DFT results

Mn4FePtNi4 (P4mm); hybrid DFT (HSE06); net magnetization 2.27 μB per atom
PdCu5Zn6(010) slab (Cmmm), 11.4 Å film; hybrid DFT (HSE06); calculated energy band gap 0.00 eV
In3Au3PdSn2 (P3m1), As_Sn (10-fold site), 1 in 8; HSE12s; DOS near E_F (about ±0.4 eV) 0.318 states/eV per atom
WMo3Ge5Si3 (P4mm), Si_Mo[0] (next to 9 Ge and 1 Si), 48-atom cell; r²SCAN+SOC; DOS near E_F (about ±0.4 eV) 0.225 states/eV per atom
TiV2WN2(100) slab (Imm2), 7.9 Å film; HSE12; DOS near E_F (about ±0.2 eV) 0.295 states/eV per atom
PtAgCu5Al (R3m); PET-OMat-S (machine-learned potential) (remark: without LO-TO splitting); top zone-centre optical mode 259 cm^-1
ZrIrFe (Imma); DFT (r2SCAN); cell length a 4.914 angstrom; cell length b 5.421 angstrom; c-axis lattice parameter 7.166 angstrom; mass per unit volume 11.80 g/cc; average distance from each atom to its closest neighbor 2.649 angstrom; average distance d_avg from Fe to the 6 nearest atoms 2.526 angstrom
Mg12AuIn3 (P4/mmm); hybrid DFT (HSE06); DOS near E_F (about ±0.4 eV) 0.381 states/eV per atom